crystal  system  method  remark  Zr 3d5/2 binding energy (referenced to the vacuum level of the adsorbate-free surface, calibrated to one measured line) [eV]
bare m-ZrO2(001) surface  surface Zr atom (bonded to 4 O, and to O of the adsorbate; 0.8 Å below the adsorbate-free surface's top heavy atom) beside reacted EtOH (split into C2H5O (on Zr) and H (on O)), coverage 0.93 per nm²  PBEsol ΔSCF on r²SCAN+rVV10 geometries  its lab check passed, but had no case like this; the surface is metastable, as it has a lower form; its calibration, in a metal, may not carry over; other products may be lower; less sure for a transition metal in a compound  186.58